DFT results

When N on O's site next to N on O's site in monoclinic HfO2 (P21/c) (charge +3, spin 1/2, on the O site with 3 Hf at a mean 2.08 Å and the O site with 3 Hf at a mean 2.08 Å, about C1 symmetry, nucleus: Hf with 5 O at 2.00 to 2.11 Å and 2 N at 2.28 to 2.33 Å, 2.28 Å from the atom with the most spin) is calculated with PBEsol on HSE06 geometries, the net spin on the atom (in its Voronoi cell) is 0.078 electrons.

When an O atom (bonded to 2 In, 1 Ga and 1 Zn; 3.07 Å from the defect) at an O vacancy holding two H (charge 0; as two H on metals; the missing O was bonded to 2 In and 1 Ga; nearest metals Ga at 1.9 Å, In at 2.0 Å, In at 2.5 Å, Zn at 3.1 Å and Ga at 3.4 Å) in melt-quenched amorphous InGaZnO4 (quench rate 3 K/ps) is calculated with LAK on r2SCAN geometries (remark: such values missed their lab check; a learned potential made the glass), the quadrupole coupling C_Q of ¹⁷O is -1.80 MHz.